First-principles data

Si(100)-(2×1), with one H on each dimer atom, then modified (H replaced by F: 0.8 per nm²), recoil ejection of SiF from the surface, kick along the outward normal to the group SiF as a whole, which has 3 Si-Si bonds to the surface and whose Si lies 1.51 Å below the highest atom, 1.18 nm² cell at 0 K, one trajectory after a recoil of 8.685 eV / r²SCAN molecular dynamics / SiF displacement along the outward normal at t = 103.3 fs 3.51 Å / SiF displacement along the outward normal at t = 131.8 fs 4.00 Å